Crystal, Symmetry, System, Theory, Result
intermetallic Ca3Ga, Fm-3m, at 2 GPa, DFT-r2SCAN, a-axis lattice constant 7.677 Å; density ρ 2.789 g/cm^3; average nearest-neighbor distance 3.324 Å; shortest bond length from Ca to its first coordination sphere 3.324 Å; maximum first-shell Ca–neighbour separation r_max 3.324 Å; relative change in volume ΔV/V0 -6.680 %
AlGa3Bi4, P-43m, -, PET-OMAD-S (machine-learned potential), mean atomic volume 31.8 Å³/atom